| formula | symmetry | system | measured | theory | result |
|---|---|---|---|---|---|
| CdTiTeO6 | P312 | - | - | PBEsol | shear modulus (Hill average) 47.01 GPa; Young's modulus (Hill average) 125.1 GPa; elastic constant C11 255.2 GPa; elastic constant C12 137.7 GPa; elastic constant C13 70.53 GPa |
| ordered Ge0.2Si0.8 | I-4m2, No. 119 | - | - | PBEsol | volume 20.5 Å³/atom |
| D022 Al3Ta | - | +1.5% shear strain between [100] and [001] | unstrained Al3Ta (I4/mmm): band gap 0 eV (metallic, no gap) | LDA | computed band gap 0.00 eV |
| K5H4Br | Immm, No. 71 | - | - | r2SCAN | formation energy -0.61 eV/atom |